formula & space group & system & theory & remark & result \\
\hline
rhombohedral TiRh & R-3m & (11-20) surface plane, 7.3-Å-thick slab & DFT (PBE) & - & electronic density of states near the Fermi level (within about 0.2 eV) 1.150 states/eV per atom \\
rhombohedral InGaNAs & R3m & - & DFT-LDA & - & electronic density of states near the Fermi level (within about 0.2 eV) 0.271 states/eV per atom \\
hexagonal TaSSe & P6_3mc & isolated sheet, number of layers: 4 & PBE+D3(BJ) & - & electronic density of states near the Fermi level (within about 0.2 eV) 0.765 states/eV per atom \\
RhCo & P-6m2 & (11-20) surface, 8.0 Å film & DFT (PBE) & - & electronic density of states near the Fermi level (within about 0.2 eV) 1.400 states/eV per atom; degree of spin polarisation around EF -31.82 %; maximum site-projected spin moment 2.066 μ_B \\
tetragonal La2Ni2In & P4/mbm & - & r2SCAN meta-GGA & - & electronic density of states near the Fermi level (within about 0.2 eV) 0.664 states/eV per atom \\
WMoSi4 & C2/m & (100) surface, 15.6 Å film & AM05 & - & electronic density of states near the Fermi level (within about 0.2 eV) 0.293 states/eV per atom \\
B82-Zr2Al & P63/mmc & (11-20) surface, 7.3 Å film & DFT (PBE) & - & electronic density of states near the Fermi level (within about 0.2 eV) 1.282 states/eV per atom \\
L10 PdPt & - & - & WC & - & electronic density of states near the Fermi level (within about 0.2 eV) 1.918 states/eV per atom; Fermi-surface average of vF 3.208 10⁵ m/s \\
orthorhombic WC (tungsten carbide) & Cmcm & (001) surface plane, 5.9-Å-thick slab & DFT (PBE) & - & electronic density of states near the Fermi level (within about 0.2 eV) 0.501 states/eV per atom \\
CaF2-type platinum dialuminide & - & (110) surface plane, 6.3-Å-thick slab & PW91 & doubtful & electronic density of states near the Fermi level (within about 0.2 eV) 0.596 states/eV per atom \\
cubic IrSi2 & Fm-3m & (111) surface plane, 13.1-Å-thick slab & r2SCAN meta-GGA & - & electronic density of states near the Fermi level (within about 0.2 eV) 0.432 states/eV per atom \\
Au (gold) & - & (001) surface plane, 14.6-Å-thick slab & revPBE & - & electronic density of states near the Fermi level (within about 0.2 eV) 0.241 states/eV per atom \\